Simulation summary

- unimolecular decomposition of SiCl(NH₂)₃(g) to Si(NH₂)₃(g) and Cl(g): PBE0-D3(BJ)//ωB97X-D3(BJ) (remark: not checked against measurements) bond dissociation energy at 0 K 4.99 eV
- the gas-phase dissociation SiF3(NMe2) → SiF3 + NMe2: r2SCAN-D4//ωB97X-D3(BJ) (remark: not checked against measurements) bond dissociation energy at 0 K 4.17 eV
- unimolecular decomposition of SiHCl₂Br(g) to SiCl₂Br(g) and H(g): ωB97M-V//ωB97X-D3(BJ) (remark: not checked against measurements) bond dissociation energy at 0 K 3.87 eV
- the gas-phase dissociation Si(NC4H8) → Si + NC4H8, ligand: pyrrolidino: PBE0-D3(BJ)//ωB97X-D3(BJ) (remark: not checked against measurements) bond dissociation energy at 0 K 3.80 eV
- unimolecular decomposition of GeF(NH₂)₂(g) to Ge(NH₂)₂(g) and F(g): B2GP-PLYP-D3(BJ)//ωB97X-D3(BJ) (remark: not checked against measurements) bond dissociation energy at 0 K 3.26 eV
- the gas-phase dissociation AlMe2(Me-amd) → AlMe(Me-amd) + CH3, Me-amd: N,N'-dimethylacetamidinato: PBE0-D3(BJ)//ωB97X-D3(BJ) (remark: not checked against measurements) bond dissociation energy at 0 K 3.50 eV
- unimolecular decomposition of GeHF₃(g) to GeHF₂(g) and F(g): r2SCAN-D4//ωB97X-D3(BJ) (remark: not checked against measurements) bond dissociation energy at 0 K 5.36 eV
- unimolecular gas-phase decomposition of SnH₃(NH₂) to SnH₃ + NH₂: PBE0-D3(BJ)//ωB97X-D3(BJ) (remark: not checked against measurements) bond dissociation energy at 0 K 3.02 eV
- unimolecular gas-phase decomposition of Te(CF₃)Cl to TeCl + CF₃: r2SCAN-D4//ωB97X-D3(BJ) (remark: not checked against measurements) bond dissociation energy at 0 K 1.93 eV
- gas-phase dissociation BCl2(acac) → BCl(acac) + Cl, acac: acetylacetonato: PBE0-D3(BJ)//ωB97X-D3(BJ) (remark: not checked against measurements) bond dissociation energy at 0 K 3.27 eV
- gas-phase dissociation ZrF4(NHMe2) → ZrF3(NHMe2) + F: B2GP-PLYP-D3(BJ)//ωB97X-D3(BJ) (remark: not checked against measurements) bond dissociation energy at 0 K 6.78 eV
- unimolecular gas-phase decomposition of RuF₂(CO)₄ to RuF₂(CO)₃ + CO: PBE0-D3(BJ)//ωB97X-D3(BJ) (remark: not checked against measurements) bond dissociation energy at 0 K 1.00 eV
- the gas-phase dissociation CH2NH2 → CH2=NH + H, parent molecule: aminomethyl radical: PBE0-D3(BJ)//ωB97X-D3(BJ) (remark: not checked against measurements) bond dissociation energy at 0 K 1.74 eV
- unimolecular gas-phase decomposition of SiF₂(OH) to SiF₂ + OH: CCSD(T)//ωB97X-D3(BJ) (remark: not checked against measurements) bond dissociation energy at 0 K 3.40 eV
- unimolecular gas-phase decomposition of RuF₂(NH₂) to RuF₂ + NH₂: CCSD(T)//ωB97X-D3(BJ) (remark: not checked against measurements; a ground state's spin is unsure) bond dissociation energy at 0 K 2.06 eV
- the gas-phase dissociation AlMe2F → AlMe2 + F: ωB97M-V//ωB97X-D3(BJ) (remark: not checked against measurements) bond dissociation energy at 0 K 6.97 eV